First-principles data

Formula  Space group  Case  Method  Remark  CBM effective mass [m0]  experiment
beta-TaNO  P21/c  -2.4% uniaxial strain along [001]  DFT-r2SCAN  -  0.90  -
calcium cadmium mercury sulfide (CaCdHg6S8)  P-42m  -  rSCAN  -  0.08  -
orthorhombic MgSiN2  Pna21  -3% biaxial strain in the (100) plane  DFT-PBEsol  -  0.37  -
PbAs2Se2Te2  R-3m  -  DFT (LDA)  doubtful: the gap is so narrow that the bands may be inverted  0.08  -
La2GeSiO7  Cm  -  r2SCAN+D3(BJ)-ATM  -  0.55  -
HfZrO4  Pc  +2.4% uniaxial strain along [010], other dimensions held  DFT-PBEsol  doubtful  1.82  -
lanthanum lutetium aluminum oxide (La2LuAlO6)  C2/m  -1.6% uniaxial strain along [001]  TPSS  -  0.93  -
calcium lead zirconium oxide (CaPbZr2O6)  Amm2  -  DFT-PBE  doubtful  0.85  -
Pb2ZrSnO6  P4mm  -  BLYP  -  0.46  -
Hf4Sn2SiGeO16  Pmmm  +1% uniaxial strain along [010]  DFT-PBE  -  0.34  -
lanthanum aluminum bismuth oxide (LaAl2BiO6)  R32  -  DFT-PBEsol  -  0.32  -
yttrium tantalum oxide (YTaO4)  P21  +0.8% biaxial strain in the (001) plane  DFT-PBE  -  1.46  -
Cs2AgAuI3Cl3  Amm2  Amm2 order with 67% unlike pairs  PBEsol+D3(BJ)  doubtful  0.51  -
HfSiO4  P-6m2  -4.5% biaxial strain in the (0001) plane, other dimensions held  AM05  -  0.69  -
marcasite RuP2  -  -  WC  -  0.66  -
B-Nb2O5  C2/c  -0.8% uniaxial strain along [010]  DFT-r2SCAN  -  1.23  unstrained Nb2O5 (phase not stated): electron mass = 3 m_e (density-of-states)
gallium aluminum phosphide (Ga5AlP6)  C222  -2.4% biaxial strain in the (001) plane  PBEsol+D3(BJ)  -  0.33  -
CaVAsO6  Cm  +1% biaxial strain in the (001) plane, other dimensions held  DFT-PBEsol  doubtful  4.58  -
LaSb5O12  R-3m  +1.5% biaxial strain in the (0001) plane  DFT (LDA)  -  1.31  -
potassium tantalum niobium oxide (K3TaNb2O9)  Cm  -2% biaxial strain in the (100) plane  DFT-PBE  -  0.44  -
CdZnS2  P-4m2  -1% uniaxial strain along [110]  DFT-PBEsol  -  0.15  -
ordered AlAs0.75Sb0.25  Cm  -  PBEsol+D3  -  0.10  -
Ba3HfTi2O9  Amm2  -  DFT (LDA)  -  0.79  -
TlSbO3  R-3  on the lattice of BiSbO3  MS2  -  0.86  -
La4PO4Cl  C2/m  -  DFT-PBE  -  0.73  -
ScInSi2O7  C2  -  DFT-PBEsol  -  0.52  -
In4GaAlN6  P3m1  +2% uniaxial strain along [11-20], other dimensions held  DFT (LDA)  doubtful: the gap is so narrow that the bands may be inverted  0.06  -
scandium aluminum oxide (ScAlO3)  I4/mcm  -  DFT-PBEsol  -  1.18  -
bismuth bromide (BiBr3)  P6322  -4.5% biaxial strain in the (0001) plane  GLLB-SC  doubtful: the result may have an error that comes from the set-up or the analysis  0.64  -
ordered Ge0.5Si0.5O2  Cmmm  on the lattice of SnSiO4  PBEsol+U  -  0.17  -
La2O2Se  P-3m1  +1% biaxial strain in the (10-10) plane  DFT (LDA)  doubtful  0.78  -
orthorhombic LaTaO4  -  -  DFT-r2SCAN  -  1.51  -